Benchmark for PbCu6O8 (Fm-3m)

Density
- calculated, r²SCAN+U+rVV10: 6.04 g/cm³
- calculated, r²SCAN+U: 5.99 g/cm³
- calculated, r2SCAN: 6.04 g/cm³
- lab: 6.1 g/cm³ (murdochite, calculated from unit cell, X-ray)